* amorphous InGaZnO4 (cooled at 270 K/ps), O atom (bonded to 2 In and 2 Ga at 1.92 to 2.18 Å), defect-free, quenched sample 4: LAK on r2SCAN geometries (remark: such values missed their lab check; a learned potential made the glass) ¹⁷O quadrupolar coupling constant C_Q 1.24 MHz